DFT results

Crystal  Space group  System  Method  Result
Sc₆Te₂Se (001)  C2/m  Te termination above Sc and, on the other side, Sc termination above Se  r2SCAN meta-GGA  mean surface energy 0.86 J/m²; mean tensile surface stress averaged over directions 1.1 N/m
alpha-SrAl₂O₄ (001)  -  Sr termination above O and, on the other side, O termination above Al  r2SCAN meta-GGA  mean surface energy 1.35 J/m²; filled surface states above valence top 0.89 eV; empty surface states below conduction bottom 0.50 eV; mean tensile surface stress averaged over directions -0.1 N/m
Cs₂V₅O₁₃ (101)  I4mm  a half layer of O termination above O and, on the other side, a half layer of O termination above 2 O and V  r2SCAN+U  mean surface energy 0.46 J/m²; filled surface states above valence top 0.52 eV; empty surface states below conduction bottom 0.12 eV; mean tensile surface stress averaged over directions 0.2 N/m
CuPdRhS₄ (011)  Imma  Pd termination above Cu and, on the other side, Cu termination above 3 S  r2SCAN meta-GGA  mean surface energy 0.83 J/m²; mean tensile surface stress averaged over directions -0.2 N/m
Bi₂FeO₆ (001)  P4₂/mnm  FeO₂ termination above BiO₂ and, on the other side, BiO₂ termination above BiO₂  r2SCAN meta-GGA  mean surface energy 0.82 J/m²; mean tensile surface stress averaged over directions 0.3 N/m
melilite-type Ba₂CoGe₂O₇ (110)  -  Ba termination above 2 O and, on the other side, GeO termination above 2 O  r2SCAN+U  mean surface energy 0.98 J/m²; empty surface states below conduction bottom 0.55 eV; mean tensile surface stress averaged over directions -0.1 N/m
L12 Ti₃Hg (110)  -  TiHg termination above 2 Ti and, on the other side, 2 Ti termination above TiHg  r2SCAN meta-GGA  mean surface energy 1.99 J/m²; mean tensile surface stress averaged over directions 1.3 N/m
La₃NiSi₃ (101)  Imm2  La termination above Ni and, on the other side, Si termination above La, Si, La and Si  r2SCAN meta-GGA  mean surface energy 1.16 J/m²; mean tensile surface stress averaged over directions 0.8 N/m
famatinite Cu₃SbS₄ (110)  -  CuSbS₂ termination above S and, on the other side, S termination above 2 Cu  r2SCAN meta-GGA  mean surface energy 0.34 J/m²; mean tensile surface stress averaged over directions 0.6 N/m
Zr₂Au (101)  I4/mmm  Zr termination above Zr and, on the other side, Au termination above Zr  r2SCAN meta-GGA  mean surface energy 1.93 J/m²; mean tensile surface stress averaged over directions 2.0 N/m
NiAs-type ScTe (101̄1)  -  Te termination above Sc and, on the other side, Sc termination above Te  r2SCAN+rVV10  mean surface energy 0.99 J/m²; mean tensile surface stress averaged over directions 0.9 N/m
Ca₄ScZn₅ (100)  P4/mmm  3 Zn (out of 5 Zn) termination above Ca₄Sc and, on the other side, 2 Zn (out of 5 Zn) termination above Ca₄Sc  r2SCAN meta-GGA  mean surface energy 1.09 J/m²; mean tensile surface stress averaged over directions 0.1 N/m
La₂Pd₃AuSn₂ (101̄0)  P3m1  2 Sn termination above LaPd₂ and, on the other side, LaPdAu termination above LaPd₂  r2SCAN meta-GGA  mean surface energy 1.13 J/m²; mean tensile surface stress averaged over directions 1.3 N/m
ScFe6Ga6  Immm  (101) surface, ending in Ga over Ga and 4 Fe and, on the other side, ending in ScFe2Ga2 over Ga  r2SCAN meta-GGA  mean surface energy 1.72 J/m²; mean tensile surface stress averaged over directions 0.5 N/m
Sc₂Rh₅AlB₂ (110)  P4/mbm  B termination above 2 Rh (out of ScRh₂) and 2 Al and, on the other side, Sc (out of ScRh₂) termination above 2 Rh  r2SCAN meta-GGA  mean surface energy 2.52 J/m²; mean tensile surface stress averaged over directions 1.9 N/m
YAgSi  P-62m  (10-10) surface, ending in half a plane of Ag over Si and, on the other side, ending in half a plane of Ag over YAgSi  r2SCAN meta-GGA  mean surface energy 1.52 J/m²; mean tensile surface stress averaged over directions 0.7 N/m
TaNbGaC (0001)  P6₃mc  Ga termination above Nb and, on the other side, Ta termination above C  r2SCAN meta-GGA  mean surface energy 2.40 J/m²; mean tensile surface stress averaged over directions 1.3 N/m
LaMnNiGe₂ (001)  I4̄m2  Ge termination above MnNi and, on the other side, La termination above Ge  r2SCAN meta-GGA  mean surface energy 1.36 J/m²; mean tensile surface stress averaged over directions 0.1 N/m
MgMnV(PO₄)₂F₂ (011̄)  P1̄  F termination above O, Mg and F and, on the other side, O termination above P  r2SCAN meta-GGA  mean surface energy 0.86 J/m²; mean tensile surface stress averaged over directions 1.4 N/m
Tb3Cu3Sb4  I-43d  (211) surface, ending in Sb over Tb and, on the other side, ending in Cu over Sb  r2SCAN meta-GGA  mean surface energy 1.15 J/m²; mean tensile surface stress averaged over directions 1.0 N/m
Nd₃ReO₇ (001)  Cmcm  Nd₂O₃ termination above 2 O and, on the other side, 2 O termination above NdRe  r2SCAN meta-GGA  mean surface energy 1.31 J/m²; mean tensile surface stress averaged over directions -0.8 N/m
TmMgGa  P-62m  (10-10) surface, ending in Ga over Tm and, on the other side, ending in Mg over TmMgGa  r2SCAN meta-GGA  mean surface energy 1.42 J/m²; mean tensile surface stress averaged over directions 1.0 N/m
MnFe4Si3  Amm2  (100) surface, ending in Mn2FeSi3 over 2 Fe and, on the other side, ending in 2 Fe over Fe3Si3  r2SCAN meta-GGA  mean surface energy 1.83 J/m²; mean tensile surface stress averaged over directions 0.9 N/m
La₂Ni₃ (001)  Cmce  a half layer of La termination above Ni and, on the other side, a half layer of La termination above 2 Ni  r2SCAN meta-GGA  mean surface energy 1.08 J/m²; mean tensile surface stress averaged over directions 1.9 N/m